## aqueous wet-etch step in which water breaks the Si-Cl bond of the post-halogen-etch silicon model cluster Si(SiH3)3-Cl, direct path (no adduct), 1 extra explicit water, pure water
r2SCAN-D4/SMD//B3LYP-D4 results
remark: this method missed its lab check; no saddle was found, so a constrained structure stands in for it
Gibbs free energy of the transition state (Si–O formation, Si–Cl cleavage and H transfer) relative to the separated reactants at 25 °C: 82.5 kJ mol⁻¹